Calculated properties

ScN in P42/mnm by HSE → strong-absorption edge at α = 10 × 10⁴ cm⁻¹ 4.344 eV, R(589 nm) 16.23 %, real refractive index (589 nm) 2.350, Im(ñ) at 589 nm 0.000, real refractive index (193 nm) 2.714, Im(ñ) at 193 nm 1.554 [experiment: ScN (Fm-3m): refractive index 2.46]
SnSe2 in #122 by HSE → strong-absorption edge at α = 10 × 10⁴ cm⁻¹ 2.758 eV, R(589 nm) 23.40 %, real refractive index (589 nm) 2.874, Im(ñ) at 589 nm 0.004, real refractive index (193 nm) 1.807, Im(ñ) at 193 nm 1.729 [experiment: SnSe2 (P-3m1): refractive index 2.88 (along c)]
Al2SSe2 in #109 by r²SCAN → strong-absorption edge at α = 10 × 10⁴ cm⁻¹ 4.527 eV, R(589 nm) 15.26 %, real refractive index (589 nm) 2.282, Im(ñ) at 589 nm 0.000, real refractive index (193 nm) 2.673, Im(ñ) at 193 nm 1.856
MgTe in #225 by GGA-PBEsol → strong-absorption edge at α = 10 × 10⁴ cm⁻¹ 2.485 eV, R(589 nm) 32.85 %, real refractive index (589 nm) 3.685, Im(ñ) at 589 nm 0.003, real refractive index (193 nm) 1.172